Computed values

At the r2SCAN level, LiNa$_2$SbSeS$_3$ in Cm, #8 (remark: without LO-TO splitting) shows a highest phonon wavenumber at q = 0 (without LO–TO splitting) of 385 cm^-1.
According to PET-OMat-S (machine-learned potential), ScLaSi$_2$ in Amm2, #38 (remark: without LO-TO splitting) has a highest phonon wavenumber at q = 0 (without LO–TO splitting) of 346 cm^-1.